When the reaction Si-O + H2O → Si-OH + H-O of one molecule with one Si-O bond in BSG oxide with a 4:15 B-to-Si atomic ratio (simulation cell Si$_{30}$B$_{8}$O$_{72}$) (at one 1.62 Å bond picked for a low transition state, with the attacked Si bonded to 4 O, and the leaving O to 2 Si at an angle of 149° to the bond, at the transition state) is calculated with r²SCAN+rVV10 (remark: the glass is a bond-switching model), the imaginary wavenumber with the rest of the glass held still is 788 cm-1, the distance from the attacked Si to the leaving O is 1.93 Å, the distance from the attacked Si to the molecule's O is 1.77 Å, the distance from the molecule's O to the transferred H is 1.15 Å and the distance from the leaving O to the transferred H is 1.27 Å.